Computed values

PBEsol on r2SCAN+rVV10 geometries gives the short-circuited Ir/o-Hf<sub>0.5</sub>Zr<sub>0.5</sub>O<sub>2</sub>/Ir heterostructure (polar Pca2_1 phase, all layers (111)-oriented) (6 cation planes thick, ordered alloy, fcc Ir strained to fit the film, abrupt single-domain model, polarization counted from cubic fluorite, with 1/2 O added and 1/2 H added for each outermost cation at its top interface, polarized toward the top interface) (remark: not checked against measurements; includes any change in the interface's reconstruction) a hydroxylation energy of the stoichiometric interface relative to O<sub>2</sub> and H<sub>2</sub> at 0 K, uncorrected of -2.67 eV per OH added.
PBEsol on r2SCAN+rVV10 geometries gives a shorted capacitor of polar (Pca21) Hf0.5Zr0.5O2 (001) between Ti-ended TiN(111) electrodes (8 cation planes thick, ordered alloy, rock-salt TiN strained to fit the film, abrupt single-domain model, polarization counted from cubic fluorite, with 1/2 O added and 1/2 H added for each outermost cation at its top interface, polarized away from the top interface) (remark: not checked against measurements; the film became distorted at an interface; the reference film became distorted at an interface; includes any change in the interface's reconstruction) a hydroxylation energy of the stoichiometric interface relative to O<sub>2</sub> and H<sub>2</sub> at 0 K, uncorrected of -5.57 eV per OH added.
PBEsol on r2SCAN+rVV10 geometries gives a ferroelectric Pca2_1 HfO<sub>2</sub>(001) film sandwiched between Ti-terminated TiN(111) electrodes under short-circuit conditions (8 cation planes thick, rock-salt TiN strained to fit the film, abrupt single-domain model, polarization counted from cubic fluorite, with 1/2 O added and 1/2 H added for each outermost cation at its top interface, polarized toward the top interface) (remark: not checked against measurements; includes any change in the interface's reconstruction) a hydroxylation energy of the stoichiometric interface relative to O<sub>2</sub> and H<sub>2</sub> at 0 K, uncorrected of -6.22 eV per OH added.